DFT results

According to GGA-PBEsol, tetragonal Ag$_{3}$BaMg$_{2}$ (space group P4/mmm) (remark: without LO-TO splitting) has a maximum zone-center phonon frequency (no LO-TO splitting) of 225 cm-1. According to BEEF-vdW, orthorhombic Ag$_{2}$BiIn$_{4}$S$_{4}$Sb (space group C222) has a cell volume per atom of 30 A^3/atom. At the HSE06 hybrid DFT level, WSn4C5 (space group P3m1) shows a computed band-gap energy of 0.0 eV. At the GGA-PBEsol level, tetragonal AlGaS$_{4}$Zn (space group I$\bar{4}$) (ε$_{biax}$ = +1.2% in the (001) plane) shows a computed band-gap energy of 2.8 eV.